Formula; Symmetry; Case; Functional; Remark; Result
WVS2Se2; P-3m1; on the lattice of WMoS2Se2; DFT (LDA); -; "density of states within about 0.4 eV of the Fermi level 0.331 states/eV per atom; spin polarisation near the Fermi level -6.66 %; largest spin moment on one atom 0.676 μB"
trigonal TaW2MoSe8; P3m1; -; DFT-r2SCAN; -; density of states within about 0.4 eV of the Fermi level 0.186 states/eV per atom
cubic Zr2CuSe4; Fd-3m; -0.5% (110) biaxial strain; GFN1-xTB (tight binding); -; "density of states within about 0.4 eV of the Fermi level 0.863 states/eV per atom; energy relative to the unstrained cell 0.279 meV/atom; mean in-plane stress, positive in tension -0.493 GPa"
Y2Ni12As7; P-6; -; DFT-PBE; -; density of states within about 0.4 eV of the Fermi level 0.598 states/eV per atom
Sn3Ge7C2; Cm; -; DFT-PBEsol; doubtful; density of states within about 0.4 eV of the Fermi level 0.164 states/eV per atom
trigonal ordered Mg0.5Cd1.5SnO3; P3m1; lattice fixed to that of MgCd3Zn2O6; WC; -; density of states within about 0.4 eV of the Fermi level 0.158 states/eV per atom
monoclinic ordered NiGe0.625Si0.375; Pm; -; DFT (LDA); -; density of states within about 0.4 eV of the Fermi level 0.316 states/eV per atom
cubic PdSe2; Pa-3; -; DFT-PBE; -; density of states within about 0.4 eV of the Fermi level 0.581 states/eV per atom
monoclinic TaTi2SnSe8; P2/m; -; PBE+D3(BJ); -; density of states within about 0.4 eV of the Fermi level 0.368 states/eV per atom
carrollite (CuCo2S4); -; pressure: 10 GPa; DFT (LDA); -; density of states within about 0.4 eV of the Fermi level 0.400 states/eV per atom
monoclinic MnFe2; C2/m; under uniaxial strain of +1.2% in the [001] direction; DFT (LDA); -; "density of states within about 0.4 eV of the Fermi level 1.104 states/eV per atom; largest spin moment on one atom 1.878 μB"
hexagonal NbW3S8; P-6m2; under uniaxial strain of +1% in the [0001] direction; DFT-r2SCAN; -; density of states within about 0.4 eV of the Fermi level 0.182 states/eV per atom
trigonal ordered Ge0.75Si1.25C; P3m1; pressure: 3 GPa; DFT-PBE; doubtful: the k-mesh, or the interpolation on it, may be too coarse; density of states within about 0.4 eV of the Fermi level 0.238 states/eV per atom
orthorhombic W3N8; Cmmm; -1% (100) biaxial strain; DFT-PBE; -; "density of states within about 0.4 eV of the Fermi level 0.764 states/eV per atom; energy relative to the unstrained cell 3.918 meV/atom; mean in-plane stress, positive in tension -4.954 GPa"
monoclinic Zr3NbMo2N6; Cm; +1% (010) biaxial strain; DFT-r2SCAN; -; "density of states within about 0.4 eV of the Fermi level 0.244 states/eV per atom; energy relative to the unstrained cell 4.052 meV/atom; mean in-plane stress, positive in tension 5.741 GPa"
orthorhombic Pb3HfSn2S9; Cmmm; -; DFT (LDA); doubtful; density of states within about 0.4 eV of the Fermi level 0.285 states/eV per atom
trigonal Ta2Mo4CN5; P3m1; -1% (0001) biaxial strain; DFT-PBEsol; -; density of states within about 0.4 eV of the Fermi level 0.382 states/eV per atom
TaMo3S8; P-6m2; -0.5% biaxial strain in the (0001) plane; PBE+D3(BJ); -; "density of states within about 0.4 eV of the Fermi level 0.173 states/eV per atom; energy relative to the unstrained cell 0.867 meV/atom; mean in-plane stress, positive in tension -1.474 GPa"
rhombohedral Ti6NbN7; R-3m; -; DFT-PBE; -; "density of states within about 0.4 eV of the Fermi level 0.434 states/eV per atom; shear modulus (Hill average) 180.3 GPa; Young's modulus (Hill average) 445.6 GPa; elastic constant C11 509.9 GPa; elastic constant C12 148.9 GPa; elastic constant C13 181.8 GPa"
monoclinic Pd4B3; C2/c; -; DFT-r2SCAN; -; density of states within about 0.4 eV of the Fermi level 0.303 states/eV per atom
monoclinic ordered ReS1.25Te0.75; Pm; -; DFT (LDA); -; density of states within about 0.4 eV of the Fermi level 0.339 states/eV per atom
monoclinic Hf4AgZnAl6; C2/m; sheared by +4.5% between the [010] and [100] axes; PW91; -; density of states within about 0.4 eV of the Fermi level 0.565 states/eV per atom
orthorhombic Fe3Co2Ni7; Pmm2; -; MS2; -; "density of states within about 0.4 eV of the Fermi level 0.514 states/eV per atom; spin polarisation near the Fermi level -39.02 %; largest spin moment on one atom 3.002 μB"
trigonal Au4CuAgSn6; P3m1; +1.5% [0001] uniaxial strain, lateral dimensions fixed; DFT-PBEsol; -; "density of states within about 0.4 eV of the Fermi level 0.348 states/eV per atom; uniaxial stress, positive in tension 2.339 GPa"